First-principles data

According to r2SCAN meta-GGA, interstitial H paired with Ni substituting for Cu in cubic copper (Cu) in Fm-3m, #225 (108-site supercell, 3.14 Å apart, sharing 3 host neighbours, H beside 6 Cu) has a shortest H-Cu distance of 1.81 Å.